DFT (PBEsol) predicts that the (10-10) surface of Ba2IrNiZn6 in R-3m (7.6 Å film) has an E_surf of 0.99 J/m².
DFT (PBEsol) predicts that BaTa5O8 in No. 83 has an electronic DOS in a window of about ±0.4 eV centered on the Fermi energy of 0.167 states/eV per atom.
DFT (PBEsol) gives a neutral vacancy on the Zn sublattice (V_Zn) in Hf3Co2Zn3 in No. 157 (24-atom host supercell) an electronic DOS in a window of about ±0.4 eV centered on the Fermi energy of 0.677 states/eV per atom.
DFT (PBEsol) gives neutral antisite Ca on the Ba sublattice (Ca_Ba) in BaCaMnTe3 in No. 63 (36-atom host supercell) (remark: not the ground state) a net spin magnetization integrated over the cell of 30 μB and a largest local magnetic moment (spin contribution) of 4.217 μB.
DFT (r2SCAN) gives the (001) surface of tetragonal CsO2 in I4/mmm (14.3 Å film) a workfunction of 4.31 eV.
hybrid DFT (HSE06) predicts that the (100) surface plane of Y5SiSe5 in No. 12 (12.1 Å thick) has an electronic DOS in a window of about ±0.2 eV centered on the Fermi energy of 0.239 states/eV per atom.
r²SCAN+rVV10 predicts that Si2Te3 (silicon telluride) in No. 162 has a theoretical band-gap energy of 0.00 eV. When Si2Te3 (hexagonal, P-31c) is measured, the band gap is 1.89 eV.
hybrid DFT (HSE06) predicts that CaMgAg4Au in No. 119 has a theoretical band-gap energy of 0.00 eV.